Calculated properties

B on Si's site near the interface of SiO2 on Si(001) (model 2), in the amorphous SiO2, 0.6 Å away from interface 1 by HISS (remark: one site in one model; the same calculation in HSE06 missed its lab check) -> +1/0 trap level above the silicon valence band edge 0.37 eV, 0/-1 trap level above the silicon valence band edge 1.25 eV
hydrogen–oxygen-vacancy complex in the vicinity of the Si(001)–Si4O5N2 interface, in the amorphous Si4O5N2, 1.5 Å away from interface 1 by DFT-r2SCAN (remark: one site in one model; the passivant doesn't stay bonded at the defect; the same calculation in HSE06 missed its lab check) -> +1/-1 trap level above the silicon valence band edge 0.46 eV
V_O near the interfaces of a HfO2/SiO2 bilayer on Si(001), 2.3 Å into amorphous SiO2 from interface 3 (second SiO2/HfO2 interface), site bonded to 2 Si by DFT-r2SCAN (remark: one site in one model; one charge is only metastable; includes a wider rearrangement of the stack; not converged with the cell's size; the same calculation in HSE06 missed its lab check) -> +2/0 trap level above the silicon valence band edge -0.37 eV